When cubic MgTaRuIr(110) surface (space group F-43m, no. 216) (6.6 Å thin film) is calculated with DFT-r2SCAN, the mean distance to the nearest neighbour is 2.628 Å, the distance between the film's outermost nuclei is 5.393 Å and the shortest distance between two atoms is 2.596 Å.
We ran DFT-r2SCAN on the (110) surface of Ti5Co4Cu (space group P4/mmm) (6.2 Å film) (remark: doubtful) and found that its mean distance to the nearest neighbour is 2.494 Å, its distance between the film's outermost nuclei is 4.352 Å and its shortest distance between two atoms is 2.384 Å.
When orthorhombic LaYbO3(100) surface (space group Pnma, no. 62) (6.0 Å thin film) is calculated with DFT-r2SCAN, the mean distance to the nearest neighbour is 2.180 Å, the distance between the film's outermost nuclei is 4.725 Å and the shortest distance between two atoms is 2.113 Å.
When a sheet of Hf2SnSe6 (space group P-31m) (4 layers) is calculated with HSE06+D3, the mean distance to the nearest neighbour is 2.674 Å, the height between the outermost atoms is 22.36 Å and the mean spacing of the layers is 6.410 Å.